DFT results

MVS run on rhombohedral Cs3Ag3Sb2 (space group R-3m, rhombohedral) finished: theoretical E_gap = 1.7 eV
PET-MAD-S 1.6+D3(BJ) (machine-learned potential) run on 2H-SnS2, [1-100]–[0001] shear strain: +0.75% finished: strain energy = 0.061 meV/atom, shear stress σ_s = 0.095 GPa
MS0 run on triclinic Ca3Hf3Sb2P4 (space group P-1, triclinic) finished: density of states N(E) averaged over approximately E_F ± 0.4 eV = 0.178 states/eV per atom
r2SCAN run on RbSnInBr2Cl4 (space group C2) finished: highest Gamma-point phonon wavenumber of the calculated cell = 241.3 cm^-1